Calculated properties

* CuBS2 (I-42d), Re substituting for Cu, 1 in 8: r2SCAN+D3(BJ) (remark: doubtful: the moment doesn't fit the electron count, so bands are partly filled on this k-mesh) total magnetization of the cell 0.667 μ_B, maximum atom-resolved spin moment 0.327 μ_B
* layered LiRhO2, (11-20) face, 6.1 Å film: r2SCAN meta-GGA surface energy per unit area 2.21 J/m2
* MgYAl4 (P-3m1), (10-10) surface, 4.8 Å film: HSEsol (remark: doubtful: it includes the strain energy of another functional's geometry) surface energy per unit area 1.12 J/m2
* Pt2CuZn (I4/mmm), (100) face, 7.9 Å film: HSE06 hybrid DFT computed E_gap 0.00 eV